monoclinic ZrO2 [P21/c, no. 14], nearest-neighbor Mg_Zr–Nb_Zr pair, charge -2, spin 1/2, about C1 symmetry, nucleus: O with 3 Zr at 2.15 to 2.26 Å and 1 Nb at 2.21 Å, 2.21 Å from the atom with the most spin
functional: DFT-HSE06
isotropic part of the ¹⁷O hyperfine tensor: 1.32 MHz
uniaxial hyperfine constant b of the oxygen-17 nucleus (A∥ = a + 2b): -2.82 MHz
nuclear quadrupole coupling constant of ¹⁷O: -0.91 MHz
quadrupole asymmetry parameter: 0.50
site spin magnetisation (Voronoi-cell integration): 0.027 electrons
site-projected net spin of p character (PAW sphere): 0.005 electrons

monoclinic HfO2, nearest-neighbor Si_Hf–Si_Hf pair, charge -1, spin 1/2, about C1 symmetry, nucleus: O with 1 Si at 1.67 Å and 2 Hf at 2.12 to 2.19 Å, 1.67 Å from the atom with the most spin
functional: DD-PBE0 on HSE06 geometries
remark: this charge is never the stable one
isotropic part of the ¹⁷O hyperfine tensor: -52.4 MHz
uniaxial hyperfine constant b of the oxygen-17 nucleus (A∥ = a + 2b): -7.65 MHz
nuclear quadrupole coupling constant of ¹⁷O: -3.49 MHz
site spin magnetisation (Voronoi-cell integration): 0.046 electrons

alpha-Al2O3 [R-3c, no. 167], nearest-neighbor C_O–Mg_Al pair, charge -1, spin 1, about C1 symmetry, nucleus: O with 4 Al at 1.85 to 1.97 Å, 2.69 Å from the atom with the most spin
functional: DFT-HSE06
isotropic part of the ¹⁷O hyperfine tensor: -14.7 MHz
uniaxial hyperfine constant b of the oxygen-17 nucleus (A∥ = a + 2b): -3.37 MHz
nuclear quadrupole coupling constant of ¹⁷O: 2.20 MHz
quadrupole asymmetry parameter: 0.40
site spin magnetisation (Voronoi-cell integration): 0.043 electrons
site-projected net spin of s character (PAW sphere): 0.003 electrons

alpha-quartz SiO2, nearest-neighbor Mg_Si–S_O pair, charge +1, spin 1/2, about C1 symmetry, nucleus: O with 2 Si at 1.61 to 1.64 Å, 3.01 Å from the atom with the most spin
functional: r²SCAN on HSE06 geometries
remark: this charge is never the stable one; in a test radical the isotropic part was over 25% off the all-electron value
isotropic part of the ¹⁷O hyperfine tensor: -15.5 MHz
uniaxial hyperfine constant b of the oxygen-17 nucleus (A∥ = a + 2b): -2.42 MHz

ordered Hf0.5Zr0.5O2 [Pc, no. 7], nearest-neighbor N_O–Ta_Hf pair, polar orthorhombic phase, Hf and Zr in alternate (001) planes, charge -1, spin 1/2, on the O site with 2 Hf and 2 Zr at a mean 2.19 Å, about C1 symmetry, nucleus: O with 1 Hf at 2.01 Å, 1 Ta at 2.14 Å and 1 Zr at 2.15 Å, 2.14 Å from the atom with the most spin
functional: PBEsol on HSE06 geometries
isotropic part of the ¹⁷O hyperfine tensor: -1.94 MHz
uniaxial hyperfine constant b of the oxygen-17 nucleus (A∥ = a + 2b): -2.70 MHz
nuclear quadrupole coupling constant of ¹⁷O: 1.91 MHz
site spin magnetisation (Voronoi-cell integration): 0.039 electrons

quartz-type GeO2, Y_Ge defect, charge +1, spin 1, about C1 symmetry, nucleus: O with 1 Ge at 1.81 Å and 1 Y at 2.44 Å, 2.91 Å from the atom with the most spin
functional: r²SCAN on HSE06 geometries
remark: a lower, rearranged state exists; the ground state is unsure; in a test radical the isotropic part was over 25% off the all-electron value
isotropic part of the ¹⁷O hyperfine tensor: -48.0 MHz
uniaxial hyperfine constant b of the oxygen-17 nucleus (A∥ = a + 2b): -62.9 MHz

wurtzite ZnO, nearest-neighbor Ag_Zn–V_O pair, charge 0, spin 1/2, about Cs symmetry, nucleus: O with 4 Zn at 1.95 to 1.99 Å, 3.49 Å from the atom with the most spin, mean of 2 alike
functional: DFT-HSE06
remark: this charge is never the stable one
isotropic part of the ¹⁷O hyperfine tensor: -16.4 MHz
uniaxial hyperfine constant b of the oxygen-17 nucleus (A∥ = a + 2b): -5.13 MHz
nuclear quadrupole coupling constant of ¹⁷O: -0.71 MHz
quadrupole asymmetry parameter: 0.32
site spin magnetisation (Voronoi-cell integration): 0.031 electrons
site-projected net spin of s character (PAW sphere): 0.002 electrons

cubic Y2O3, nearest-neighbor Hf_Y–O_i pair, charge 0, spin 1/2, on the Y site with 6 O at a mean 2.28 Å, about C1 symmetry, nucleus: O with 1 O at 2.16 Å, 1 Hf at 2.18 Å and 3 Y at 2.27 to 2.49 Å, 2.16 Å from the atom with the most spin
functional: DD-PBE0 on HSE06 geometries
remark: this charge is never the stable one
isotropic part of the ¹⁷O hyperfine tensor: -72.6 MHz
uniaxial hyperfine constant b of the oxygen-17 nucleus (A∥ = a + 2b): -55.9 MHz
nuclear quadrupole coupling constant of ¹⁷O: -4.99 MHz
site spin magnetisation (Voronoi-cell integration): 0.344 electrons